DFT results

According to DD-RSH-CAM, the point defect I<sub>Sb</sub> in cubic Al<sub>4</sub>Sb<sub>3</sub>As (P-43m) (chemically ordered alloy) has a distance from the I atom to its nearest neighbour, Al (charge 0) of 2.79 Å and a displacement of the I atom from the lattice site (charge 0) of 0.06 Å.